Q: What does r²SCAN give for a neutral Ag-on-Li antisite in NaLiAg2Cl4 (Pmm2) (32-atom cell)?
A: The calculated max. energy gap near EF is 2.245 eV and the calculated ε(lowest unoccupied) − ε(highest occupied) is 2.245 eV.

Task: estimate the PBEsol result for HfGe5N8 (I-4).
Answer: calculated max. energy gap near EF 1.470 eV and calculated ε(lowest unoccupied) − ε(highest occupied) 1.470 eV

When SiO2 (quartz, P3121) is measured, the band gap is 9.0 eV (approximate).
Q: What does HSE06@PBE give for orthorhombic tridymite (SiO2) (C222_1)?
A: The calculated max. energy gap near EF is 7.348 eV and the calculated ε(lowest unoccupied) − ε(highest occupied) is 7.348 eV.

When In0.5Al0.5N (alloy, wurtzite, P63mc) is measured, the optical gap is 2.56 eV (film, sputtered on sapphire, degenerate n-type 10^20-10^21 cm-3, Burstein-Moss shifted).
Task: estimate the r²SCAN result for ordered In0.5Al0.5N (I-42d).
Answer: calculated max. energy gap near EF 1.854 eV and calculated ε(lowest unoccupied) − ε(highest occupied) 1.854 eV

Task: estimate the PBEsol result for Bi(Si) in GeSi2O6 (C2) (sublattice concentration 1/8).
Answer: calculated max. energy gap near EF 3.496 eV and calculated ε(lowest unoccupied) − ε(highest occupied) 0.374 eV

Task: estimate the PBE result for neutral V(Sb) in InAlAsSb (Pmm2) (32-atom host supercell).
Answer: calculated max. energy gap near EF 0.440 eV and calculated ε(lowest unoccupied) − ε(highest occupied) 0.000 eV

Q: What does HSE06@PBE give for neutral Mg(Zn) in MgZnGe2O6 (Pmc2_1) (40-atom host supercell)?
A: The calculated max. energy gap near EF is 3.889 eV and the calculated ε(lowest unoccupied) − ε(highest occupied) is 3.889 eV.

Task: estimate the PBE0 result for Li3Cl2Br (P3m1).
Answer: calculated max. energy gap near EF 6.957 eV and calculated ε(lowest unoccupied) − ε(highest occupied) 6.957 eV

Q: What does HSEsol give for a neutral Sc vacancy (site 2 of 2) in GaSc3O6 (R-3) (40-atom cell)?
A: The calculated max. energy gap near EF is 3.808 eV, the calculated ε(lowest unoccupied) − ε(highest occupied) is 1.691 eV, the total spin magnetic moment of the cell is 3 μ_B and the maximum atom-resolved spin moment is 0.736 μ_B.

As measured, undoped BeTe (zinc blende, F-43m) has a band gap of 2.8 eV (300 K, indirect, optical reflection).
Q: What does r²SCAN give for Sb(Te) in B3 BeTe (sublattice concentration 1/16)?
A: The calculated max. energy gap near EF is 2.140 eV and the calculated ε(lowest unoccupied) − ε(highest occupied) is 0.000 eV.

Q: What does HSE06@PBE give for Zn6S5Se (P3m1)?
A: The calculated max. energy gap near EF is 2.504 eV and the calculated ε(lowest unoccupied) − ε(highest occupied) is 2.504 eV.

Q: What does r²SCAN+rVV10 give for In(Zn) in MgZnSnGeO6 (R3) (sublattice concentration 1/4)?
A: The calculated max. energy gap near EF is 2.811 eV and the calculated ε(lowest unoccupied) − ε(highest occupied) is 0.000 eV.